| Formula | Symmetry | Case | Functional | Remark | E_surf [J/m²] |
|---|---|---|---|---|---|
| ordered In0.25Ga0.25Al0.5P | R3m | (11-20) face, 7.9 Å slab | PBEsol | - | 0.83 |
| Pt2Al3 | P-3m1 | (0001) surface, 15.7 Å film | optB86b-vdW | doubtful: it includes the strain energy of another functional's geometry | 1.68 |